compound & symmetry & system & theory & average DOS within approximately ±0.4 eV of the Fermi level [states/eV per atom] \\
\hline
NiV2Se6 & #12 & Ti_V defect, 1 of 6 replaced & DFT (LDA) & 0.397 \\
HfTa2Nb5N8 & P1 & neutral Nb-on-Ta antisite (site 1 of 2), 32-atom cell & DFT-r2SCAN & 0.247 \\
ScZrRuGa & #99 & neutral Zr_Ga defect, 32-atom simulation cell & DFT-PBEsol & 0.563 \\
La3Rh2In3 & #157 & - & optB86b-vdW & 0.766 \\